Calculations on Sc<sub>Hf</sub>-In<sub>Hf</sub> in baddeleyite-type HfO<sub>2</sub> (charge -1, spin 1/2, about C1 symmetry, nucleus: Hf with 7 O at 2.05 to 2.25 Å, 2.1 Å from the atom with the most spin) with PBEsol on HSE06 geometries (remark: a lower, rearranged state exists; the isotropic part lacks core polarization) yield an isotropic ¹⁷⁷Hf hyperfine coupling a of -13.9 MHz and an axial ¹⁷⁷Hf hyperfine coupling b (A∥ = a + 2b) of -0.42 MHz.